Calculated properties

Os7Sc4Ge6 in Im-3m / DFT-r2SCAN / maximum local moment m_max 0.17 μB / saturation magnetisation μ_0M_s 0.05 T / magnitude of the spin polarisation of the Fermi-level density of states 12 %
CoVB3 in Cmcm, (151) facet, nonmagnetic calculation / DFT-r2SCAN / surface energy σ 2.74 J/m²
MoCu8Tl23IBr47 in P1 / r2SCAN+U+rVV10 (remark: the magnetic order is undecided) / magnetic moment 0.04 μB per atom
calcium uranate in Fd-3m / DFT-r2SCAN / ρ 7.48 g cm⁻³ / E_coh per atom 6.44 eV per atom; vs observed: CaUO4 (R-3m): density = 7.45 g/cm³
Re2W3Ta2Sc2 in P-3m1, (02-21) facet / r2SCAN+rVV10 / surface energy σ 3.11 J/m²
NbMgLi5N4 in Pmmn, C at the N position (C_{N}) / the study of a defect (r2SCAN, against HSE06's band edges) / defect formation energy (DFE) with EF at the center of the band gap, under defect-favoring growth conditions 1.75 eV
Cr2Sc4Mn3O12 in I41/amd / DFT-r2SCAN / maximum local moment m_max 4.02 μB / saturation magnetisation μ_0M_s 0.43 T / energy gain of the FM state over the most stable alternative spin configuration -31 meV per magnetic atom
AlInO3 in R-3 / DFT-HSE06 / calculated energy band gap 4.40 eV
CoNi3Pt2 in C2/m / DFT-r2SCAN / ρ 13.85 g cm⁻³ / energy relative to competing phases 44 meV atom⁻¹ / E_coh per atom 5.08 eV per atom / DOS at the Fermi level 0.83 per eV per atom
NiAs-type palladium monotelluride / DFT-HSE06 / calculated energy band gap 0.00 eV; vs observed: band gap = 0 eV (NiAs type, a metal, no gap)
Rh2Bi in Fm-3m / DFT-r2SCAN / calculated energy band gap 0.00 eV
BeTa3B5 in R32 / DFT-r2SCAN / K0 297 GPa